First-principles data

- bare W(110), reaction HfCp(OMe)3 → Hf(C5H5)(OMe)2* + OMe* (HfCp(OMe)3 = (cyclopentadienyl)trimethoxohafnium) at a full inhibitor layer of acetic acid (bound by AcOH → C2H3O2* + ½ H2; 7.4 per nm²), less one molecule per cell,, 1.48 nm² cell, gas at 10 Pa: transition-state theory on r2SCAN+rVV10 (remark: not checked against measurements; from a constrained structure, not a true saddle; the inhibitors move aside, over an unknown barrier; with estimated vibrations) log10 A (s⁻¹), reaction from the adsorbed state, 250 °C 8.2, log10 of the forward rate constant from the adsorbed state (s⁻¹) at 250 °C -24.8
- single Au atom on free-standing ML 1H-WS2 with an in-plane S divacancy, both vacancies in the top face at adjacent sites: r2SCAN+rVV10 (remark: this method missed its lab check) binding energy at the global-minimum site with respect to the free atom, positive if bound 3.16 eV, energy of the transition state for crossing the sheet, with the free atom as zero 2.54 eV, energy at the most stable site relative to bulk Au 0.65 eV, relative energy of the pass-through transition state (zero: Au atom in its bulk) 6.36 eV, energy change from an adatom on the pristine sheet to the most stable site -2.20 eV, energy of the penetration transition state referenced to the adatom on the pristine sheet 3.51 eV
- MoSi2 in I4/mmm, Si migration by the vacancy mechanism, self-diffusion: PBEsol on r2SCAN geometries (remark: not checked against measurements; activation energies built on it missed their lab check) Em in the (001) plane 0.57 eV, upper bound on the 3D migration barrier 1.21 eV
- amorphous InGaZnO4 (cooled at 270 K/ps), Zn atom (with a share of the trapped electrons; neighbours O at 1.96, 2.10 and 2.49 Å; nearest metal Ga at 2.60 Å; 2.11 Å from the defect) at an O vacancy holding one H (charge -1; as H on metal; the missing O was bonded to 2 In and 2 Zn; nearest metals Zn at 1.8 Å, In at 2.1 Å, Zn at 2.1 Å, In at 2.4 Å and Ga at 3.3 Å): HSE06 ΔSCF on r2SCAN geometries (remark: not checked against measurements; a learned potential made the glass; it may ionize in a larger cell; metals trap two of the electrons, and in HSE06 such forms are almost never as stable as charge +1; without the cell's charged background, about 0.2 eV higher per unit of positive charge) Zn 2p XPS binding energy shift vs. the mean over Zn atoms in the defect-free film 0.03 eV
- GaF3(01-12) at its fivefold site, reaction Ga* + F* + HI(g) → GaI* + HF(g) at a top Ga atom (originally bonded to 5 F), 2.01 nm^2 surface supercell: r2SCAN+rVV10 (remark: not checked against measurements; a state may be metastable) ΔE_uptake of the ligand -0.36 eV
- single gas-phase pair of neutral Na and Si atoms, energies in the center-of-mass system, collision at zero impact parameter, lowest state found: scalar-relativistic Hartree-Fock (remark: not checked against measurements) classical turning point at 1000 eV 0.3539 angstrom, classical turning point at 3000 eV 0.2175 angstrom
- amorphous phase of In-Ga-Zn-O with 4:2:3 cation stoichiometry, O atom (bonded to 3 In and 1 Zn; 2.90 Å from the defect) at interstitial H (charge -1; as H on metal; nearest metals Zn at 1.7 Å, Zn at 1.8 Å, In at 2.4 Å, In at 3.2 Å and Ga at 3.2 Å): LAK on r2SCAN geometries (remark: such values missed their lab check; a learned potential made the glass; usually not the lowest form at this charge; includes a lasting rearrangement of the glass) ¹⁷O QCC (C_Q) -1.32 MHz
- hydroxylated (101) surface of α-cristobalite SiO2, 4.9 OH nm⁻², all single silanols, reaction O-AlEt2* + H2O → O-AlEt(OH)* + C2H6 (co-reactant's ligand exchange; following O-H* + AlEt3 → O-AlEt2* + C2H6; the grafted Al is bonded to one O and one OH of the surface), periodic surface cell, 1.63 nm²: transition-state theory on rev-vdW-DF2//r2SCAN+rVV10 (remark: r2SCAN+rVV10 missed its lab check on barriers) log10(k/s⁻¹) from the adsorbed state at 400 °C 8.3
- hydroxylated monoclinic HfO2(-111), with 2.3 terminal OH and 2.3 bridging OH per nm², band of the bend of OH bonded to Hf and Zn (the higher in wavenumber of 2 such; one mode per cell) at the reacting site after the step O-H* + ZnEt2 → O-ZnEt* + C2H6, 1.3 nm² cell: PBEsol (remark: such values missed their lab check in r2SCAN+rVV10; the product may have lower forms) harm. freq. 860 1/cm
- Ru2Si in Pnma, vacant Ru site, 4c ruthenium site, first neighbor a silicon atom 2.45 Å away: PBEsol + defect scattering theory (remark: not checked against measurements) Δρ0,avg/c in the dilute limit 32.6 μΩ cm per at.%
- (111) rs-MgO/rs-BeO SL, 2/1 cation monolayers per period, unstressed, P1 phase, a ≤ b ≤ c in pseudocubic notation: PBEsol (remark: the same calculation in PBEsol on the r2SCAN+rVV10 structure missed its lab check; the rock-salt cell is probably only metastable; the rock-salt cell is far from its ideal form; functionals give different space groups) ion-clamped dielectric constant in the a direction 3.13, high-frequency relative permittivity ε∞ in the b direction 3.15, ε∞ along c 3.14
- V_OH defect (one H inside an O vacancy) in a-In-Ga-Zn-O with In:Ga:Zn = 1:3:2, Zn–H–In bridge in charge state 0, Zn–H 1.65 Å, H–In 2.16 Å, min. H···O separation 2.81 Å: r2SCAN (remark: a learned potential made the glass) Bader charge of H -0.42 e
- amorphous Si3N4, surface groups: 4.3 NH2/nm² + 4.3 NH/nm², reaction [C3H6Cl2Si]H* + RuO4 → [C3H6Cl2Si]ORuO2(OH)* at a full inhibitor layer of trichloro(propyl)silane (bound by Si(nPr)Cl3 + H* → SiC3H7Cl2* + HCl; 2.6 per nm²), less one molecule per cell,, simulation cell cross-section 1.16 nm²: HSE06-D3(BJ)//r2SCAN+rVV10 (remark: not checked against measurements; its edge-sharing tetrahedra may be unusually reactive; one patch of a glass that a learned potential made; the slab has a lower form) reaction energy with the products still adsorbed, referenced to the separated reactants -1.82 eV
- cyclo-C(CH2CH3)(O)CHCCHCH_ads at the Rh(211) surface: rev-vdW-DF2 (remark: this method missed its lab check) formation energy w.r.t. CH4(g) + H2O(g) + H2(g) 6.23 eV
- TiSi2 in Fddd, Al migration by the vacancy mechanism, on Si's site, paired with a vacancy of Si, axes a < b < c: r2SCAN (remark: this method missed its lab check) activation energy of diffusion at a fixed vacancy concentration 0.72 eV
- Ru(0001)-p(2×2)-O (θ = 1/4, hcp sites), Al atom (in C2H6Al; bonded to 2 C, and to O and 2 Ru of the surface) of reacted AlMe3 (split into C2H6Al (on O and Ru) and CH3 (on Ru)), coverage 0.99 × 10¹⁴ cm⁻²: r2SCAN ΔSCF on r2SCAN+rVV10 geometries (remark: its lab check passed, but had no case like this; its calibration, in a metal, may not carry over; other products may be lower) Al 2p3/2 BE (vs. EF, one-point calibration to experiment) 72.85 eV